Simulation summary

r2SCAN+D3(BJ) predicts that the neutral V(Ga) defect in GaAlP2 (P3m1) (36-atom cell, chemical potentials of the pure elements) (remark: doubtful: it includes the strain energy of another functional's geometry) has an E_f of 4.90 eV.
GGA-PBEsol predicts that the neutral V(Ga) defect in InGaTe2 (P4/mmm) (32-atom cell, chemical potentials of the pure elements) (remark: doubtful: it includes the strain energy of another functional's geometry) has an E_f of 0.67 eV.